DFT results

| formula | space group | system | method | result |
|---|---|---|---|---|
| CoNiAs | F-43m | - | OFR2 | density of states N(E) averaged over approximately EF ± 0.2 eV 0.777 states/eV per atom; average Fermi velocity 3.068 10⁵ m/s; ΔE (vs. P6̄2m phase) -24.70 meV atom⁻¹ |
| Sn₂InCuO₆ | R3, rhombohedral | -4.5% [0001] uniaxial strain | LDA | density of states N(E) averaged over approximately EF ± 0.2 eV 0.735 states/eV per atom |
| InRuNbSc | P4mm, tetragonal | +1.6% [100] uniaxial strain | PBEsol | density of states N(E) averaged over approximately EF ± 0.2 eV 0.790 states/eV per atom; average Fermi velocity 2.466 10⁵ m/s; E(ε) − E(0) 2.877 meV atom⁻¹; uniaxial stress σ (positive in tension) 3.059 GPa |
| FePd7 | I4/mmm | - | HSE06 | density of states N(E) averaged over approximately EF ± 0.2 eV 0.483 states/eV per atom; degree of spin polarisation around EF -58.26 %; highest spin moment of any atom 3.847 Bohr magnetons |
| AlW₃Nb₃Ti | R3, rhombohedral | +0.75% [112̄0] uniaxial strain | r2SCAN+D3(BJ) | density of states N(E) averaged over approximately EF ± 0.2 eV 0.554 states/eV per atom |
| Cu7PtAu | Imm2 | +2.4% biaxial strain in the (100) plane | PBEsol | density of states N(E) averaged over approximately EF ± 0.2 eV 0.346 states/eV per atom; E(ε) − E(0) 10.80 meV atom⁻¹; mean in-plane stress σ∥ (positive = tensile) 5.901 GPa |
| Zr₈Sc | P6/mmm, hexagonal | - | PBEsol | density of states N(E) averaged over approximately EF ± 0.2 eV 0.700 states/eV per atom; shear modulus (VRH average) 52.21 GPa; polycrystalline Young's modulus (Hill) 132.8 GPa; second-order elastic constant C11 179.2 GPa; second-order elastic constant C12 66.71 GPa; second-order elastic constant C13 43.29 GPa |
| Au6InSn2 | C2/m | +1.5% shear strain between [100] and [010] | BLYP | density of states N(E) averaged over approximately EF ± 0.2 eV 0.334 states/eV per atom |